Within DFT (r2SCAN), hexagonal TiCuIn [P6_3/mmc] (remark: without LO-TO splitting) is found to have a highest optical phonon frequency at Γ of 241 cm⁻¹.